Computed values

AgSbSeS (P4/mmm) by r²SCAN => density of states at the Fermi level 0.23 per eV per atom
Mg2SbN (P63/mmc) by r²SCAN => density of states at the Fermi level 0.099 per eV per atom
Ga9Co3Tb2 (Cmcm) by r²SCAN => density of states at the Fermi level 0.36 per eV per atom
AgSr4Ba3 (P4/mmm) by r²SCAN => density of states at the Fermi level 0.53 per eV per atom